rev-vdW-DF2 predicts that CH<sub>3</sub>NC(CH<sub>3</sub>)NCH<sub>2</sub> on Ru(10-11) has a nearest surface Ru distance from adsorbate C of 2.20 angstrom, a nearest surface Ru distance from adsorbate N of 2.07 angstrom, a C–H bond distance in the adsorbate of 1.15 angstrom, a length of the longest C-N bond within the adsorbed species of 1.46 angstrom and a C–C bond length in the adsorbate of 1.50 angstrom.